Q: What does HSE06 give for Sr₃SbBr₃ (space group Pm-3m)?
A: The calculated minimum direct band gap is 2.276 eV and the orientationally averaged effective hole mass (harmonic average) is 0.359 m_e.

Q: What does B3PW91 give for MgCdSe2 (space group Pmn21)?
A: The calculated minimum direct band gap is 2.277 eV.

Q: What does QSGW give for GaAlN₂ (space group P-4m2) ((001)-plane biaxial strain: +1.6%) (remark: doubtful: the differences between the cells may be largely numerical noise or rounding)?
A: The calculated minimum direct band gap is 4.822 eV.

Task: estimate the GW (G0W0 from HSE06) result for Rb₄HCl₂Br (space group P2/m).
Answer: calculated minimum direct band gap 6.530 eV